Simulation summary

RPBE predicts that tantalum(V) oxide(1 1 0) [Cmmm, orthorhombic] (7.3-Å-thick slab) (remark: doubtful: it includes the strain energy of another functional's geometry) has a specific surface energy of 0.4 J/m^2.